First-principles data

## t-ZrO2, interstitial argon (Ar_i)
r²SCAN with HSE06 band edges results
remark: a lower state may be missing; the carriers may be the host's own; an unsure finite-size correction
zero-phonon transition energy for electron capture by the q = +4 defect: 3.74 eV
reorganization energy for electron capture by the q = +4 defect: 3.08 eV
average phonon energy ⟨ħω⟩ for electron trapping at a defect of charge +4: 37 meV
HR factor S, lower limit (e⁻ capture, charge state +4): 83.8
classical NMP barrier (e⁻ capture, initial charge state +4): 0.04 eV

## COOH* → CO* + OH* on Si-terminated Mo3Si(110)
optB88-vdW//rev-vdW-DF2 results
remark: not checked against measurements
ΔE_rxn (species adsorbed separately): -1.19 eV

## EtNH2 adsorbed on bare NiAl(110), coverage 1.08 per nm², intact
rev-vdW-DF2 results
remark: the same calculation in r2SCAN+rVV10 missed its lab check
E_ads (negative for stable adsorption): -1.11 eV

## polar Pca2₁ phase of ZrO2 with 12.5 cat.% La and 12.5 cat.% Ta, mechanically free, single SQS configuration Zr24La4Ta4O64, uniform polarization flip, spacer layers turn polar and polar layers turn into spacers
r²SCAN+rVV10 results
remark: not checked against measurements; the polar phase is strongly distorted
polarization reversal barrier: 14.2 meV per formula unit
E_reversed − E_initial (dopants fixed in place): -7.7 meV per formula unit
P_s along c (ΔP/2): 38.9 μC/cm²

## clean amorphous Al2O3, surface Al atom (bonded to 3 O, and to Cl of the adsorbate; 0.2 Å below the adsorbate-free surface's top heavy atom) beside intact adsorbed AlMe2Cl, surface coverage 0.90 nm⁻²
r²SCAN on r²SCAN+rVV10 geometries results
remark: one small patch, and a learned potential made the glass; at best metastable, as a reacted form is lower
Al Bader charge (ground state): 2.46 e
Bader charge of Al with the core hole (hole charge included): 2.88 e

## the reaction Ti(C2H5)CpCl2* → Ti(C2H4)CpCl2* + H* on Al-terminated Al3Ti(110)
harmonic transition-state theory on optB88-vdW//rev-vdW-DF2 results
remark: the same calculation in rev-vdW-DF2 missed its lab check on barriers; a bond is so stretched that an adsorbate may be little more than its pieces; the barrier may be too low, as DFT didn't follow the whole path; the barrier may be far too high, as the path may not begin at the reactant's lowest pose
log10 of the forward rate constant in s⁻¹ at 200 °C: 3.9
log10 of the forward rate constant in s⁻¹ at 300 °C: 5.4
log10 of the forward rate constant in s⁻¹ at 400 °C: 6.5

## *SiH2CH3 → *SiHCH3 + *H on t-WSi2(112) (tetragonal phase, Si-terminated)
RPBE//rev-vdW-DF2 results
remark: not checked against measurements
ΔE_rxn (species adsorbed separately): -0.21 eV

## H_i near the a-Al2O3/a-SiO2 interface, depth of 1.5 Å in amorphous SiO2 from interface 2, 1 O neighbor(s) in charge state +1, 1 Al neighbor(s) in charge state -1
HSE results
remark: one site in one model; its depth differs with its charge; this method missed its lab check; includes rebonding
configuration-coordinate difference ΔQ between the +1 and -1 charge states: 13.7 amu^½ Å